Simulation summary

According to r2SCAN+rVV10, the band of the bend of OH bonded to Hf and Si (one mode per cell) at the reacting site before the step O-HfBr3* + H2S → O-HfBr2(SH)* + HBr (earlier: HfBr4 binds at O-H and loses Br as HBr) on SiO2(101) (α-cristobalite, 4.9 single silanols/nm²) (slab model with a cell area of 1.6 nm²) (remark: not checked against measurements) has an I_IR per cell (E ⊥ surface) of 99 km/mol.